Computed values

Calculations on a (1 0 0)-oriented surface of CoTa4Si (No. 97) (9.2 Å film) with r²SCAN yield a surface energy of 3.30 J m-2.
With rMS-RPBEl, we obtain for a (0 0 1)-oriented surface of Hf4S (No. 13) (11.4 Å film) (remark: doubtful: it includes the strain energy of another functional's geometry) a surface energy of 1.94 J m-2.